With r2SCAN on HSE06 geometries, we obtain for substitutional Zn on the Si site (Zn_{Si}) in β-N₄Si₃ [P6₃/m] (charge 0, spin 1, about Cs symmetry, nucleus: Si with 4 N at 1.66 to 1.76 Å, 3.52 Å from the atom with the most spin, mean of 2 alike) a net spin on the atom (in its Voronoi cell) of 0.001 electrons.

Calculations on the tetragonal polymorph of ZrO₂ (P42/nmc) with silicon replacing 18.8% of the host cations (stress-free, one quasi-random Zr26Si6O64 cell) with HSE (remark: not checked against measurements; the tetragonal cell is distorted, and is tetragonal only on average) yield a shortest edge of the pseudocubic cell of 4.997 Å, a middle edge of the pseudocubic cell of 5.038 Å and a longest edge of the pseudocubic cell of 5.243 Å.